1. Mg2Pd3O8 (space group P6_3mc, hexagonal), neutral Mg vacancy (V_Mg) (6-fold site), 26-atom cell, from the pure elements: SevenNet-0+D3(BJ) (machine-learned potential) ΔEf 6.7 eV
2. Na3Li3CdBr8 (space group C2/m, monoclinic): DFT (PBEsol) relative permittivity εr (electronic contribution, averaged over directions) 3.349
3. nickeline (NiAs) (space group P63/mmc), (10-10) surface, 9.4 Å film: DFT (PBEsol) density of electronic states g(E) within roughly 0.2 eV on either side of the Fermi level 0.684 states/eV per atom
4. Ga4TeSeS2 (space group Pm): DFT (PBE) B0 32 GPa
5. body-centered tetragonal In, (001) slab, 4.6 Å film: DFT (PBE) (remark: doubtful) density of electronic states g(E) within roughly 0.2 eV on either side of the Fermi level 0.820 states/eV per atom
6. Lu2TaNbO8 (space group P2, monoclinic), neutral Lu vacancy (V_Lu) (site 1 of 2), 24-atom cell: r2SCAN0 calculated largest gap near EF 2.390 eV, calculated electronic gap between occupied and empty levels 2.143 eV, net spin magnetic moment per cell 3 μ_B, maximum spin magnetic moment on a single atom 0.565 μ_B
7. fluorite-type CoSi2 (space group Fm-3m, cubic), (111) slab, 12.3 Å film: SevenNet-l3i5 (machine-learned potential) surface formation energy 1.3 J m-2
8. TeSe8 (space group P1, triclinic): DFT (PBE) mean nearest-neighbour (NN) distance of selenium for a coordination number of 2 2.438 Å
9. Sb4SeTe5 (space group C2/m, monoclinic), (010) slab, 8.5 Å film: DFT (PBEsol) average nearest-neighbour interatomic distance 2.762 Å, geometric slab thickness excluding atomic radii 8.191 Å, shortest interatomic distance 2.658 Å
10. zincochromite (ZnCr2O4), neutral Cr vacancy (V_Cr), 28-atom cell: DFT (PBEsol) (remark: not the ground state) mean outward relaxation of the nearest neighbours around the defect 0.200 Å, max. displacement of host atoms 0.267 Å
11. K3TaO8 (space group I-42m, tetragonal), neutral K vacancy (V_K) (4-fold site), 24-atom cell: DFT (PBEsol) net spin magnetic moment per cell 1 μ_B, maximum spin magnetic moment on a single atom 0.077 μ_B
12. TaNb5N6 (space group Pmm2, orthorhombic), neutral Nb vacancy (V_Nb) (site 1 of 3), 24-atom cell: optB88-vdW (remark: doubtful) net spin magnetic moment per cell 0.000 μ_B, maximum spin magnetic moment on a single atom 0.001 μ_B
13. Ag2BrI (space group R3m, rhombohedral): DFT (PBEsol) calculated lowest direct bandgap 0.888 eV
14. GaPb2Sn2 (space group P2/c, monoclinic), (100) slab, 6.1 Å film: DFT (PBE) work function Φ 3.6 eV
15. MgZnO2 (space group C2/m, monoclinic), substitutional Cl impurity at the O site (Cl_O) (next to 3 Mg and 3 Zn), 1 in 16: SevenNet-0 (machine-learned potential) ΔE_sub 4.1 eV
16. Be3Zn3S4Se2 (space group Cm, monoclinic), (010) slab, 5.6 Å film: DFT (PBE) EA 3.9 eV
17. FeCo2 (space group P-3m1, trigonal), (0001) slab, 18.5 Å film: DFT (PBE) surface formation energy 2.3 J m-2
18. 3R-MoSSe, 2D form, 3 layers: DFT-LDA (remark: doubtful) EA 4.0 eV
19. CaSrF4 (space group R-3m, rhombohedral): HSE06@PBE calculated largest gap near EF 9.128 eV, calculated electronic gap between occupied and empty levels 9.128 eV
20. ZrCoH3 (space group Cmcm), (100) surface, 3.5 Å film: DFT (PBE) surface formation energy 1.5 J m-2
21. MnB, thin film exposing the (001) face, about 8 Å thick, with Cr for the outermost Mn: DFT (PBE) magnetic moment per atom 0.6 μ_B/atom
22. Al2CO (space group P-6m2, hexagonal), (11-20) slab, 5.1 Å film: HSE06@PBE ionization energy 5.4 eV
23. TiNbB2 (space group Pmn2_1, orthorhombic), (100) slab, 7.7 Å film: DFT (PBE) calculated band-gap energy 0.0 eV
24. Mg6AsP3 (space group R-3m): HSE06@PBE calculated band-gap energy 1.2 eV